Simulation summary

Crystal & System & Method & Remark & Result \\
\hline
methylated a-SiO$_2$ representing SiOCH, with surface densities of 2.8 nm⁻² for Si-CH$_3$ and 1.4 nm⁻² for OH & reaction O-H* + CoCp(CO)2 → O-Co(CO)2* + CpH (CoCp(CO)2 = dicarbonyl(cyclopentadienyl)cobalt), 1.45 nm² cell, gas at 10 Pa & transition-state theory on r2SCAN+rVV10 & not checked against measurements; a structure isn't fully relaxed; one patch of a glass that a learned potential made; the slab may have a lower form & E$_a$ for desorption of the gaseous product (Arrhenius, 250 °C) 0.72 eV; lg(A/s⁻¹), desorption of the gaseous product, T = 250 °C 17.2; decadic logarithm of the rate constant for release of the gaseous product from the surface in s⁻¹ at 250 °C 10.3 \\
amorphous HfO2 with 6.7 OH per nm² & reaction O-H* + MoF6 → O-MoF5* + HF (with that O pulled off the surface), 1.19 nm² cell, gas at 10 Pa & transition-state theory on optB88-vdW//r2SCAN+rVV10 & not checked against measurements; one patch of a glass that a learned potential made; other bonds change too; with estimated vibrations & E$_a$ for desorption of the gaseous product (Arrhenius, 250 °C) 0.64 eV; decadic logarithm of the rate constant for release of the gaseous product from the surface in s⁻¹ at 250 °C 10.9 \\
amorphous Si$_3$N$_4$ with surface densities of 4.3 NH$_2$ and 4.3 NH per nm² & reaction C3H7Cl2Si* + H2O → C3H8Cl2OSi + H* at a full inhibitor layer of trichloro(propyl)silane (bound by Si(nPr)Cl3 + H* → SiC3H7Cl2* + HCl; 2.6 per nm²), 1.16 nm² cell, gas at 10 Pa & transition-state theory on r2SCAN+rVV10 & this method missed its lab check on layers' densities and losses; its edge-sharing tetrahedra may be unusually reactive; one patch of a glass that a learned potential made; the slab has a lower form & E$_a$ for desorption of the gaseous product (Arrhenius, 250 °C) 0.68 eV; lg(A/s⁻¹), desorption of the gaseous product, T = 250 °C 17.9; decadic logarithm of the rate constant for release of the gaseous product from the surface in s⁻¹ at 250 °C 11.4 \\
amorphous Al2O3 with 7.2 OH per nm² & reaction O-H* + Ru(EtCp)(dmpd) → O-Ru(EtCp)* + Hdmpd (Ru(EtCp)(dmpd) = (2,4-dimethylpentadienyl)(ethylcyclopentadienyl)ruthenium), 1.11 nm² cell, gas at 10 Pa & transition-state theory on rev-vdW-DF2//r2SCAN+rVV10 & not checked against measurements; one patch of a glass that a learned potential made; the slab has a lower form & E$_a$ for desorption of the gaseous product (Arrhenius, 250 °C) 0.94 eV; decadic logarithm of the rate constant for release of the gaseous product from the surface in s⁻¹ at 250 °C 11.2 \\
amorphous TiO$_2$ surface bearing 4.1 OH groups per nm² & reaction OH* + BuSH → SBu* + H2O (BuSH = butanethiol), 1.46 nm² cell, gas at 10 Pa & transition-state theory on ωB97M-V//r2SCAN+rVV10 & not checked against measurements; one patch of a glass that a learned potential made & E$_a$ for desorption of the gaseous product (Arrhenius, 250 °C) 0.62 eV; decadic logarithm of the rate constant for release of the gaseous product from the surface in s⁻¹ at 250 °C 10.8 \\